DFT results

r²SCAN, harmonic predicts that Y4Al2O (I4/mmm) (element: O) has a one-dimensional root-mean-square displacement of oxygen at 298 K from r2SCAN of 0.128 angstrom. r²SCAN, harmonic predicts that moganite (SiO2) (C2/c) (element: O) has a one-dimensional root-mean-square displacement of oxygen at 298 K from r2SCAN of 0.106 angstrom.